Q: What does PW91 give for the (010) surface of MgHf2O5 [Cmcm] (10.3 Å film)?
A: The valence band maximum below the vacuum level is 7.14 eV.

Task: estimate the LDA result for CaHfO2F2(11-20) surface [R3m] (7.3-Å-thick slab).
Answer: valence band maximum below the vacuum level 6.35 eV

Q: What does PBE+D3 give for neutral V_Se (next to 2 Bi and 4 Sb) in a sheet of BiSb3Se2Te4 (20 atoms per supercell)?
A: The valence band maximum below the vacuum level is 4.46 eV.

Task: estimate the GGA-PBEsol result for a two-dimensional structure of SnMgO2 (remark: doubtful).
Answer: valence band maximum below the vacuum level 5.50 eV

Q: What does PBE+rVV10L give for ordered KBr0.5I0.5(110) surface [P4/mmm] (11.9-Å-thick slab)?
A: The valence band maximum below the vacuum level is 5.26 eV.

Task: estimate the WC result for InBP2(11-20) surface [R3m] (3.7-Å-thick slab).
Answer: valence band maximum below the vacuum level 5.42 eV

Q: What does PBE+SOC give for InI(010) surface [Cmcm] (12.5-Å-thick slab)?
A: The valence band maximum below the vacuum level is 4.78 eV.

Q: What does r²SCAN give for the (11-20) surface of CdSiCTe [R3m] (3.9 Å film)?
A: The valence band maximum below the vacuum level is 5.51 eV.

Q: What does PW91 give for ZnP2O6(001) surface [C2/c] (7.1-Å-thick slab)?
A: The valence band maximum below the vacuum level is 6.63 eV.

Task: estimate the GGA-PBEsol result for ordered In0.5Sc0.5N(010) surface [Cm] (5.3-Å-thick slab).
Answer: valence band maximum below the vacuum level 4.45 eV

Q: What does GGA-PBEsol give for ordered Sc0.5Al0.5N(10-10) surface [R-3m] (5.3-Å-thick slab)?
A: The valence band maximum below the vacuum level is 4.48 eV.

Task: estimate the r²SCAN+rVV10 result for a two-dimensional structure of theophrastite (H2NiO2) (3 ML).
Answer: valence band maximum below the vacuum level 2.90 eV

Q: What does r²SCAN give for a film, in (10-10) orientation, of CdO (approximately 12 Å thick, with Ni on the outermost Cd sites)?
A: The valence band maximum below the vacuum level is 5.56 eV.

Q: What does GGA-PBEsol give for a film, in (110) orientation, of BaTe (approximately 10 Å thick, with Sr on the outermost Ba sites)?
A: The valence band maximum below the vacuum level is 4.36 eV.

Task: estimate the GGA-PBEsol result for a sheet of MoSe2.
Answer: valence band maximum below the vacuum level 5.35 eV

Task: estimate the GGA-PBE result for ordered Cd0.8Zn0.2Te(100) surface [Imm2] (6.9-Å-thick slab).
Answer: valence band maximum below the vacuum level 5.28 eV